{"formula": "Li4AgCuSb2", "sg": "R3m", "xc": "DFT (PBE)", "remark": "doubtful", "mean electron mass [electron masses]": 0.07}